First-principles data

| crystal | space group | system | method | 50% thermal conductivity accumulation frequency at 100 nm grain size [1/cm] | 90% thermal conductivity accumulation frequency at 100 nm grain size [1/cm] |
|---|---|---|---|---|---|
| BaYCuS3 | Cmcm | T = 600 K | r2SCAN meta-GGA | 66 | 155 |
| Cu9SbAs2S12 | I-42m | T = 300 K | r2SCAN meta-GGA | 48 | 93 |
| Rb2YPuO6 | Fm-3m | T = 600 K | r2SCAN meta-GGA | 79 | 324 |
| TmOI | P4/nmm | T = 600 K | r²SCAN+rVV10 | 73 | 446 |
| Sr3Mn2FeO9 | P-3m1 | T = 300 K | r²SCAN+U | 105 | 324 |
| Cs4CdNi3F12 | R-3m | T = 300 K | r²SCAN+U | 45 | 173 |
| Bi2GeSe4 | R3m | T = 300 K | r²SCAN+rVV10 | 47 | 92 |
| ZnNi9O10 | P-1 | at 300 K | r²SCAN+U | 121 | 283 |